Calculated properties

When a N-for-O substitution (N_O) (site 1 of 9) in La5O9Y (No. 8) (1 of 18 replaced) is calculated with SevenNet-0+D3(BJ) (machine-learned potential), the substitution energy is 5.02 eV.